Computed values

Formula  Space group  Method  Formation energy per atom [eV/atom]
Ga2MnTa3C2  No. 156  r²SCAN  -0.4